DFT results

Crystal, Space group, Case, Method, Remark, Surface formation energy [J/m²]
KGd2H2S2, I4/mmm, (001) surface, r²SCAN, -, 0.26
Ni2NbSn, Fm-3m, "(110) surface, no spin", r²SCAN, -, 1.45
(0001) TlCu3O2 surface, No. 166, -, r2SCAN+U+rVV10, -, 0.25
(011) Ga3BO6 surface, No. 62, -, r²SCAN, -, 1.43
(403) Hf2ZrTa2FeOs6Ir3Al5 surface, No. 1, non-spin-polarized, r²SCAN, may be polar, 2.80
IrPt3Si2, I-42d, (112) surface, r²SCAN, -, 1.88
(13-1) Zn2SbN3 surface, No. 9, -, r2SCAN+rVV10, may be polar, 1.73
(121) K3GaSb2 surface, No. 72, -, r2SCAN+rVV10, -, 0.29
La4GeN2, Cmcm, (010) surface, r²SCAN, perhaps lowered by a distortion, 0.67
Ca2AsI, R-3m, (0001) surface, r²SCAN, -, 0.33
(01-12) MgHfO3 surface, No. 161, -, r²SCAN, may be polar, 1.95
Y3InO6, R-3, (0001) surface, r²SCAN, -, 1.45
(211) Ni4GaSi7 surface, No. 215, non-spin-polarized, r²SCAN, -, 1.57
(01-12) Th2Pa2O9 surface, No. 164, -, r²SCAN, -, 1.03
La3CuSiTe7, P63, (10-10) surface, r²SCAN, -, 0.46
(201) ZrSiO surface, No. 129, -, r²SCAN, -, 1.16
MnNb7S16, Pmma, (100) surface, r2SCAN+rVV10, -, 0.19
MgAl4As4Te, Cmc21, (510) surface, r2SCAN+rVV10, -, 0.77
(100) xenotime YPO4 surface, -, -, r²SCAN, -, 0.76
(01-12) La2(O2)3 surface, No. 167, -, r²SCAN, -, 0.85
(011) NdCu3Ni4O12 surface, No. 71, -, r²SCAN, -, 0.63
(111) ZnGa2SnN4 surface, No. 121, -, r²SCAN, may be polar, 2.15
(102) Cs2AuF surface, No. 62, -, r2SCAN+rVV10, -, 0.25
Sc6Ti20WC26, Imm2, (100) surface, r²SCAN, -, 1.59
(11-20) Sc2MoAl3 surface, No. 166, -, r²SCAN, -, 1.77
Mg2Ni2Ta2O9, Pbcn, (110) surface, r2SCAN+U, -, 1.27
(101) BaSrAg4Si2S8 surface, No. 16, -, r2SCAN+rVV10, perhaps lowered by a distortion, 0.68
Li4Zn3S5, R3m, (10-17) surface, r²SCAN, -, 0.53
(111) AcPbGe surface, No. 63, -, r²SCAN, -, 0.63
(013) CsNbTeO6 surface, No. 74, -, r²SCAN, may be polar, 1.13
Li2H3IO6, P21/m, (110) surface, r2SCAN+rVV10, -, 0.58
(111) CrB-type ZrPt surface, -, -, r²SCAN, -, 1.63